AM05 run on Cs2MoBr6 (Fm-3m), S substituting for Br, 1 in 24 (remark: doubtful: it includes the strain energy of another functional's geometry) finished: substitutional energy = 0.63 eV
DFT (LDA) run on A15 Nb3Ge (Pm-3n), Na substituting for Nb, 1 in 24 (remark: doubtful: it includes the strain energy of another functional's geometry) finished: substitutional energy = 2.04 eV
hybrid DFT (HSE06) run on copper selenophosphate (Pmn2₁), substitutional I on the Se site (ISe) (site 3 of 3), 1 in 16 (remark: doubtful: it includes the strain energy of another functional's geometry) finished: substitutional energy = 1.14 eV
DFT (PBEsol) run on scheelite strontium tungstate (I4₁/a), substitutional Sc on the W site (ScW), 1 in 10 finished: substitutional energy = 5.37 eV
hybrid DFT (HSE06) run on scandium aluminum nitride ScAlN₂ (C2/m), substitutional P on the N site (PN) (site 1 of 4), 1 in 16 (remark: doubtful: it includes the strain energy of another functional's geometry) finished: substitutional energy = 4.16 eV
DFT (r2SCAN) run on calcium tin oxide Ca₉Sn₃O₂ (P3̄m1), substitutional Ga on the Sn site (GaSn) (site 2 of 2), 1 in 6 finished: substitutional energy = 1.52 eV
DFT (r2SCAN) run on lanthanum copper oxide LaCu₃O₄ (Pm3̄n), substitutional Fe on the Cu site (FeCu), 1 in 12 (remark: doubtful) finished: substitutional energy = -1.31 eV
hybrid DFT (HSE06) run on PtNi3Si5 (P3m1), Ga substituting for Si (site 5 of 5), 1 in 20 finished: substitutional energy = 0.18 eV